Simulation summary

## Ti2As (P31m), Zr substituting for Ti (12-fold site), 1 in 18
r2SCAN results
substitution energy: 0.59 eV

## Ta2Si (Pnma), Ru substituting for Ta (10-fold site), 1 in 16
BLYP results
remark: doubtful: it includes the strain energy of another functional's geometry
substitution energy: 0.47 eV

## GaAl3Sb4 (Amm2), Te substituting for Sb (next to 4 Al), 1 in 16
PET-MAD-S 1.6+D3(BJ) (machine-learned potential) results
substitution energy: -0.32 eV

## Sc₂GeSb₂Te₇ (P3̄m1, trigonal), As_Te defect (next to 3 Sc), site fraction 1/21
r2SCAN+rVV10 results
remark: doubtful
substitution energy: 1.30 eV

## intermetallic MgIr₂In (Fm3̄m, cubic), Ca_Mg defect, site fraction 1/8
r2SCAN results
substitution energy: 0.78 eV

## A15 Ti₃Pt, Co_Pt defect, site fraction 1/8
HSE06 results
substitution energy: 3.35 eV

## zirconium trisulphide (P2₁/m, monoclinic), C_S defect (site 1 of 3), site fraction 1/24
rVV10 results
substitution energy: 3.95 eV

## tantalum boride (Ta₃B₂) (P4/mbm, tetragonal), Au_Ta defect (12-fold site), site fraction 1/18
r2SCAN results
substitution energy: 1.82 eV

## Rh₂Ni₂AsP (P4mm, tetragonal), Ir_Rh defect (next to 1 P), site fraction 1/8
HSE06 results
substitution energy: 0.94 eV

## Mg2TaPd9 (P4/mmm), In substituting for Mg, 1 in 8
r2SCAN results
substitution energy: -0.17 eV

## tantalum niobium germanide (TaNbGe) (Pnma, orthorhombic), Si_Ge defect, site fraction 1/8
MACE-MPA-0 (machine-learned potential) results
substitution energy: -0.54 eV

## rhombohedral bismuth triselenide, Sc_Bi defect, site fraction 1/14
PET-OMAD-S (machine-learned potential) results
remark: doubtful: it includes the strain energy of another functional's geometry
substitution energy: -3.04 eV

## niobium telluride (Nb₃Te₄) (P6₃/m, hexagonal), S_Te defect (6-fold site), site fraction 1/16
AM05 results
remark: doubtful: it includes the strain energy of another functional's geometry
substitution energy: -0.92 eV

## cesium copper zirconium selenide (CsCuZrSe₃) (Cmcm, orthorhombic), S_Se defect (6-fold site), site fraction 1/18
PET-OMat-S (machine-learned potential) results
substitution energy: -0.27 eV

## AuIn2 (Fm-3m), V substituting for Au, 1 in 8
MS1 results
remark: doubtful: it includes the strain energy of another functional's geometry
substitution energy: 2.49 eV

## chromium sulfide (Cr₅S₈) (C2/m, monoclinic), O_S defect (site 2 of 3), site fraction 1/16
r2SCAN+rVV10 results
remark: not the ground state; doubtful: it includes the strain energy of another functional's geometry
substitution energy: -1.57 eV

## vanadium metal (Im3̄m, cubic), Lu_V defect, site fraction 1/32
r2SCAN results
substitution energy: 2.11 eV

## gallium aluminum phosphide (Ga₄Al₃P₇) (R3, rhombohedral), As_P defect (site 3 of 3), site fraction 1/21
PBEsol results
substitution energy: 0.22 eV

## intermetallic Rh₃CuAl₂ (P4/mmm, tetragonal), Si_Al defect, site fraction 1/8
SevenNet-0 (machine-learned potential) results
substitution energy: 0.15 eV

## strontium copper indium sulfide (SrCuInS₃) (Cmcm, orthorhombic), Br_S defect (5-fold site), site fraction 1/18
AM05 results
remark: doubtful: it includes the strain energy of another functional's geometry
substitution energy: -0.01 eV

## K2NiF4-type Ba₂ZrO₄, Na_Ba defect, site fraction 1/10
PBEsol results
substitution energy: 4.39 eV

## tin germanide (Sn₂Ge₃) (C2/m, monoclinic), Si_Ge defect (site 2 of 3), site fraction 1/18
LDA results
remark: doubtful: it includes the strain energy of another functional's geometry
substitution energy: 0.17 eV

## Ca2Pt4GaSi3 (C222), Al substituting for Si (5-fold site), 1 in 9
rev-vdW-DF2 results
remark: doubtful: it includes the strain energy of another functional's geometry
substitution energy: -0.22 eV

## polar orthorhombic hafnium dioxide (Pca2₁, orthorhombic), H_O defect (4-fold site), site fraction 1/16
PBEsol results
substitution energy: 5.96 eV